Formula  Symmetry  Case  Functional  Remark  Result
trigonal Pb5CdSeTe5  P3m1, trigonal  cell parameters taken from Pb5ZnSeTe5  r2SCAN meta-GGA  -  direction-averaged hole mass mh (harmonic mean) 0.369 m0
PbTiSe3  Amm2  -  r2SCAN meta-GGA  -  direction-averaged hole mass mh (harmonic mean) 0.724 m0
tetragonal YTaN2O  P4mm, tetragonal  at p = 2.5 GPa  DFT (PBEsol)  -  direction-averaged hole mass mh (harmonic mean) 0.403 m0
wurtzite BP  -  +2.25% shear deformation between [1-100] and [11-20]  mBEEF  -  direction-averaged hole mass mh (harmonic mean) 0.356 m0; energy difference ΔE with respect to the unstrained lattice 3.469 meV per atom; shear stress τ 4.296 GPa
monoclinic Zn4SeTe2S  Cm, monoclinic  -  DFT (PBEsol)  -  direction-averaged hole mass mh (harmonic mean) 0.250 m0
C10H14O4Pt  P-1  -1.6% biaxial strain in the (001) plane  rVV10  doubtful  direction-averaged hole mass mh (harmonic mean) 2.023 m0
Cs3Tl2GaO6  C2/m  +1.5% biaxial strain in the (010) plane, other dimensions held  DFT (PBEsol)  doubtful  direction-averaged hole mass mh (harmonic mean) 2.012 m0
HP1-SiS2  P21/c, monoclinic  -2.4% [001] uniaxial strain  BEEF-vdW  -  direction-averaged hole mass mh (harmonic mean) 1.778 m0; energy difference ΔE with respect to the unstrained lattice 2.401 meV per atom; uniaxial stress σ (positive in tension) -1.179 GPa